First-principles data

r²SCAN run on amorphous InGaZnO4, O atom (bonded to 1 In and 3 Zn; 2.63 Å from the defect) at interstitial H (charge -1; as H on metal; nearest metals In at 1.9 Å, Zn at 2.1 Å, Ga at 2.1 Å, Zn at 2.3 Å and In at 3.1 Å) (remark: not checked against measurements; a learned potential made the glass; usually not the lowest form at this charge; without the cell's charged background, about 0.2 eV higher per unit of positive charge; with the core hole its sign may differ) finished: initial-state chemical shift of the O 1s binding energy from its mean in the defect-free film = 0.10 eV, initial-state ΔBE(O 1s) vs. the same atom without the defect = -0.23 eV